Simulation summary

[PBEsol] Nb_6 on clean TaC(100), most stable cluster geometry obtained, surface reaction not included (remark: the same calculation in r2SCAN+rVV10 missed its lab check; the program warned about an electronic state): Eb = (E_slab + n E_atom − E_cluster/slab)/n = 6.84 eV